Simulation summary

AuBe5-type ZrNi5 (space group F-43m, No. 216) was studied in optB86b-vdW, where its spin moment of zirconium equals 0.00 μ_B and its spin moment of nickel equals 0.00 μ_B. B2 ZrCo was studied in optB86b-vdW, where its spin moment of zirconium equals 0.04 μ_B and its spin moment of cobalt equals 0.85 μ_B. Within r2SCAN+rVV10, L12 Zr3Al is found to have a spin moment of zirconium of 0.00 μ_B. C15 ZrZn2 (space group Fd-3m) was studied in BLYP, where its spin moment of zirconium equals 0.50 μ_B.